According to r2SCAN meta-GGA, In4PtIrBa2 (space group Amm2) has a volume of 26.7 Å³/atom.

According to r2SCAN-L, RhCaAs (space group P4_2/mmc) has a volume of 25.0 Å³/atom.

According to r2SCAN meta-GGA, Pb7Ir2Ca (space group I4/mmm) has a volume of 26.2 Å³/atom.

At the r2SCAN+D3(BJ) level, C6H5NS3 (space group P2_1/m) (at 1 GPa) shows a volume of 12.0 Å³/atom.

At the LAK level, PbHg3S2Se2 (space group Cmm2) (remark: doubtful: it relaxed to a cell whose proportions differ from the given one's by over 8%) shows a volume of 31.2 Å³/atom.

At the HSE06 hybrid DFT level, Mn2PbF6 (space group P-31m) shows a volume of 15.8 Å³/atom.

At the DFT (PBEsol) level, Zn4FeHf5 (space group P4/mmm) shows a volume of 16.8 Å³/atom.

According to DFT (PBEsol), ZrTiIr (space group Imma) (-0.5% biaxial strain in the (001) plane) has a volume of 17.0 Å³/atom.